| crystal | symmetry | case | method | remark | result |
|---|---|---|---|---|---|
| orthorhombic BiIn₅Mg₂ | Pbam | - | r²SCAN | - | volume 25.4 Å³ per atom |
| rhombohedral RhCsSe₂ | R3m | - | LDA | - | computed widest DOS gap near the Fermi level EF 0.744 eV; computed electronic gap between occupied and empty levels 0.744 eV |
| cubic Ir₄YMg | F4̄3m | neutral Ir-on-Mg antisite, 24-atom host supercell, chemical potentials taken from the elemental phases | OFR2 | doubtful: it includes the strain energy of another functional's geometry | E_form 2.68 eV |
| (100) triclinic LiCl₂ surface | P1̄ | 17.5 Å slab | r²SCAN | - | electron affinity 4.20 eV |